Compound; Space group; System; Functional; Remark; Result
GaAl3O6; R-3; holes; HSE06 + spin-orbit coupling; -; "Seebeck coefficient S at T = 600 K and doping concentration 1e+18 cm⁻³ 835 μV/K; Seebeck coefficient S at T = 600 K and doping concentration 1e+19 cm⁻³ 636 μV/K; Seebeck coefficient S at T = 600 K and doping concentration 1e+20 cm⁻³ 438 μV/K; Seebeck coefficient S at T = 600 K and doping concentration 1e+21 cm⁻³ 241 μV/K"
Sn₂B₂O₅; P1; holes in the valence band; r²SCAN + spin-orbit coupling; The holes are so heavy that they may hop rather than move in bands, which the calculation assumes; "Seebeck coefficient S at T = 600 K and doping concentration 1e+18 cm⁻³ 748 μV/K; Seebeck coefficient S at T = 600 K and doping concentration 1e+19 cm⁻³ 550 μV/K; Seebeck coefficient S at T = 600 K and doping concentration 1e+20 cm⁻³ 350 μV/K; Seebeck coefficient S at T = 600 K and doping concentration 1e+21 cm⁻³ 142 μV/K"
orthorhombic Sr2Ge; Pnma; electrons; r²SCAN + spin-orbit coupling; The undoped crystal's own electrons and holes change the coefficient by 10 μV/K or more up to 10¹⁹ per cm³ at 900 K, and the second set's often at heavier doping and lower temperature too. Those values hang on the gap, and on giving electrons and holes the same relaxation time. r2SCAN usually makes a gap too narrow. HSE06 gives these bands a gap of 0.82 eV; "Seebeck coefficient S at T = 600 K and doping concentration 1e+18 cm⁻³ -449 μV/K; Seebeck coefficient S at T = 600 K and doping concentration 1e+19 cm⁻³ -261 μV/K; Seebeck coefficient S at T = 600 K and doping concentration 1e+20 cm⁻³ -113 μV/K; Seebeck coefficient S at T = 600 K and doping concentration 1e+21 cm⁻³ -84 μV/K"
MgBiO₃; P2₁/c; holes in the valence band; HSE06 + spin-orbit coupling; -; "Seebeck coefficient S at T = 600 K and doping concentration 1e+18 cm⁻³ 732 μV/K; Seebeck coefficient S at T = 600 K and doping concentration 1e+19 cm⁻³ 534 μV/K; Seebeck coefficient S at T = 600 K and doping concentration 1e+20 cm⁻³ 336 μV/K; Seebeck coefficient S at T = 600 K and doping concentration 1e+21 cm⁻³ 146 μV/K"
AuMgO₂; Cmmm; holes in the valence band; HSE06 + spin-orbit coupling; -; "Seebeck coefficient S at T = 600 K and doping concentration 1e+18 cm⁻³ 207 μV/K; Seebeck coefficient S at T = 600 K and doping concentration 1e+19 cm⁻³ 247 μV/K; Seebeck coefficient S at T = 600 K and doping concentration 1e+20 cm⁻³ 118 μV/K"
SrAgScSe3; P21/m; electrons; r²SCAN + spin-orbit coupling; The undoped crystal's own electrons and holes change the coefficient by 10 μV/K or more up to 10¹⁸ per cm³ at 900 K, and the second set's often at heavier doping and lower temperature too. Those values hang on the gap, and on giving electrons and holes the same relaxation time. r2SCAN usually makes a gap too narrow. HSE06 gives these bands a gap of 1.40 eV; "Seebeck coefficient S at T = 600 K and doping concentration 1e+18 cm⁻³ -544 μV/K; Seebeck coefficient S at T = 600 K and doping concentration 1e+19 cm⁻³ -347 μV/K; Seebeck coefficient S at T = 600 K and doping concentration 1e+20 cm⁻³ -162 μV/K; Seebeck coefficient S at T = 600 K and doping concentration 1e+21 cm⁻³ -41 μV/K"
topaz-type Al₂GeO₄F₂; -; holes in the valence band; HSE06 + spin-orbit coupling; -; "Seebeck coefficient S at T = 600 K and doping concentration 1e+18 cm⁻³ 709 μV/K; Seebeck coefficient S at T = 600 K and doping concentration 1e+19 cm⁻³ 510 μV/K; Seebeck coefficient S at T = 600 K and doping concentration 1e+20 cm⁻³ 314 μV/K; Seebeck coefficient S at T = 600 K and doping concentration 1e+21 cm⁻³ 135 μV/K"
Al₄As₂O₉; Pbam; holes in the valence band; HSE06 + spin-orbit coupling; -; "Seebeck coefficient S at T = 600 K and doping concentration 1e+18 cm⁻³ 812 μV/K; Seebeck coefficient S at T = 600 K and doping concentration 1e+19 cm⁻³ 614 μV/K; Seebeck coefficient S at T = 600 K and doping concentration 1e+20 cm⁻³ 416 μV/K; Seebeck coefficient S at T = 600 K and doping concentration 1e+21 cm⁻³ 218 μV/K"
HgKF₃; Pm-3m; electron transport; r²SCAN + spin-orbit coupling; The undoped crystal's own electrons and holes change the coefficient by 10 μV/K or more up to 10¹⁸ per cm³ at 900 K, and the second set's often at heavier doping and lower temperature too. Those values hang on the gap, and on giving electrons and holes the same relaxation time. r2SCAN usually makes a gap too narrow. HSE06 gives these bands a gap of 2.16 eV; "Seebeck coefficient S at T = 600 K and doping concentration 1e+18 cm⁻³ -460 μV/K; Seebeck coefficient S at T = 600 K and doping concentration 1e+19 cm⁻³ -266 μV/K; Seebeck coefficient S at T = 600 K and doping concentration 1e+20 cm⁻³ -100 μV/K"
AlAgGe₂O₆; C2/c; holes in the valence band; HSE06 + spin-orbit coupling; -; "Seebeck coefficient S at T = 600 K and doping concentration 1e+18 cm⁻³ 726 μV/K; Seebeck coefficient S at T = 600 K and doping concentration 1e+19 cm⁻³ 527 μV/K; Seebeck coefficient S at T = 600 K and doping concentration 1e+20 cm⁻³ 330 μV/K; Seebeck coefficient S at T = 600 K and doping concentration 1e+21 cm⁻³ 136 μV/K"
ordered Ga₀.₇₅Al₀.₂₅N; Pm; electron transport; r²SCAN + spin-orbit coupling; -; "Seebeck coefficient S at T = 600 K and doping concentration 1e+18 cm⁻³ -392 μV/K; Seebeck coefficient S at T = 600 K and doping concentration 1e+19 cm⁻³ -203 μV/K; Seebeck coefficient S at T = 600 K and doping concentration 1e+20 cm⁻³ -66 μV/K"
CsCa(N₃)₃·H₂O; P-1; holes in the valence band; r²SCAN + spin-orbit coupling; The holes are so heavy that they may hop rather than move in bands, which the calculation assumes; "Seebeck coefficient S at T = 600 K and doping concentration 1e+18 cm⁻³ 782 μV/K; Seebeck coefficient S at T = 600 K and doping concentration 1e+19 cm⁻³ 583 μV/K; Seebeck coefficient S at T = 600 K and doping concentration 1e+20 cm⁻³ 386 μV/K; Seebeck coefficient S at T = 600 K and doping concentration 1e+21 cm⁻³ 192 μV/K"
SrSb2F12; P-1; electrons; HSE06 + spin-orbit coupling; -; "Seebeck coefficient S at T = 600 K and doping concentration 1e+18 cm⁻³ -544 μV/K; Seebeck coefficient S at T = 600 K and doping concentration 1e+19 cm⁻³ -348 μV/K; Seebeck coefficient S at T = 600 K and doping concentration 1e+20 cm⁻³ -164 μV/K; Seebeck coefficient S at T = 600 K and doping concentration 1e+21 cm⁻³ -41 μV/K"
Ba4SrF10; I4/m; electrons; r²SCAN + spin-orbit coupling; -; "Seebeck coefficient S at T = 600 K and doping concentration 1e+18 cm⁻³ -501 μV/K; Seebeck coefficient S at T = 600 K and doping concentration 1e+19 cm⁻³ -305 μV/K; Seebeck coefficient S at T = 600 K and doping concentration 1e+20 cm⁻³ -131 μV/K; Seebeck coefficient S at T = 600 K and doping concentration 1e+21 cm⁻³ -52 μV/K"
LiSrTa₂O₇H; Ama2; holes in the valence band; r²SCAN + spin-orbit coupling; -; "Seebeck coefficient S at T = 600 K and doping concentration 1e+18 cm⁻³ 779 μV/K; Seebeck coefficient S at T = 600 K and doping concentration 1e+19 cm⁻³ 581 μV/K; Seebeck coefficient S at T = 600 K and doping concentration 1e+20 cm⁻³ 385 μV/K; Seebeck coefficient S at T = 600 K and doping concentration 1e+21 cm⁻³ 202 μV/K"
delta1-ZnLiPO₄; -; holes in the valence band; HSE06 + spin-orbit coupling; -; "Seebeck coefficient S at T = 600 K and doping concentration 1e+18 cm⁻³ 799 μV/K; Seebeck coefficient S at T = 600 K and doping concentration 1e+19 cm⁻³ 601 μV/K; Seebeck coefficient S at T = 600 K and doping concentration 1e+20 cm⁻³ 403 μV/K; Seebeck coefficient S at T = 600 K and doping concentration 1e+21 cm⁻³ 206 μV/K"
BeCdS₂; I-42d; holes in the valence band; r²SCAN + spin-orbit coupling; -; "Seebeck coefficient S at T = 600 K and doping concentration 1e+18 cm⁻³ 682 μV/K; Seebeck coefficient S at T = 600 K and doping concentration 1e+19 cm⁻³ 485 μV/K; Seebeck coefficient S at T = 600 K and doping concentration 1e+20 cm⁻³ 296 μV/K; Seebeck coefficient S at T = 600 K and doping concentration 1e+21 cm⁻³ 141 μV/K"
AgSnSbS4; Imma; holes; HSE06 + spin-orbit coupling; -; "Seebeck coefficient S at T = 600 K and doping concentration 1e+18 cm⁻³ -89 μV/K; Seebeck coefficient S at T = 600 K and doping concentration 1e+19 cm⁻³ 455 μV/K; Seebeck coefficient S at T = 600 K and doping concentration 1e+20 cm⁻³ 335 μV/K; Seebeck coefficient S at T = 600 K and doping concentration 1e+21 cm⁻³ 150 μV/K"
CuKS; Pnma; electron transport; HSE06 + spin-orbit coupling; -; "Seebeck coefficient S at T = 600 K and doping concentration 1e+18 cm⁻³ -550 μV/K; Seebeck coefficient S at T = 600 K and doping concentration 1e+19 cm⁻³ -353 μV/K; Seebeck coefficient S at T = 600 K and doping concentration 1e+20 cm⁻³ -173 μV/K; Seebeck coefficient S at T = 600 K and doping concentration 1e+21 cm⁻³ -64 μV/K"
GaInZnSe₂S₂; P1; holes in the valence band; r²SCAN + spin-orbit coupling; -; "Seebeck coefficient S at T = 600 K and doping concentration 1e+18 cm⁻³ 685 μV/K; Seebeck coefficient S at T = 600 K and doping concentration 1e+19 cm⁻³ 488 μV/K; Seebeck coefficient S at T = 600 K and doping concentration 1e+20 cm⁻³ 296 μV/K; Seebeck coefficient S at T = 600 K and doping concentration 1e+21 cm⁻³ 136 μV/K"
BiSrO₃; R3; holes in the valence band; r²SCAN + spin-orbit coupling; The holes are so heavy that they may hop rather than move in bands, which the calculation assumes; "Seebeck coefficient S at T = 600 K and doping concentration 1e+18 cm⁻³ 854 μV/K; Seebeck coefficient S at T = 600 K and doping concentration 1e+19 cm⁻³ 656 μV/K; Seebeck coefficient S at T = 600 K and doping concentration 1e+20 cm⁻³ 457 μV/K; Seebeck coefficient S at T = 600 K and doping concentration 1e+21 cm⁻³ 255 μV/K"
AuCsSe₃; C2/c; electron transport; r²SCAN + spin-orbit coupling; -; "Seebeck coefficient S at T = 600 K and doping concentration 1e+18 cm⁻³ -525 μV/K; Seebeck coefficient S at T = 600 K and doping concentration 1e+19 cm⁻³ -333 μV/K; Seebeck coefficient S at T = 600 K and doping concentration 1e+20 cm⁻³ -183 μV/K; Seebeck coefficient S at T = 600 K and doping concentration 1e+21 cm⁻³ -98 μV/K"
Ca3MoO6; R-3; holes; r²SCAN + spin-orbit coupling; The holes are so heavy that they may hop rather than move in bands, which the calculation assumes; "Seebeck coefficient S at T = 600 K and doping concentration 1e+18 cm⁻³ 831 μV/K; Seebeck coefficient S at T = 600 K and doping concentration 1e+19 cm⁻³ 633 μV/K; Seebeck coefficient S at T = 600 K and doping concentration 1e+20 cm⁻³ 434 μV/K; Seebeck coefficient S at T = 600 K and doping concentration 1e+21 cm⁻³ 236 μV/K"
CaMgAsO₄F; C2/c; electron transport; r²SCAN + spin-orbit coupling; -; "Seebeck coefficient S at T = 600 K and doping concentration 1e+18 cm⁻³ -493 μV/K; Seebeck coefficient S at T = 600 K and doping concentration 1e+19 cm⁻³ -298 μV/K; Seebeck coefficient S at T = 600 K and doping concentration 1e+20 cm⁻³ -124 μV/K"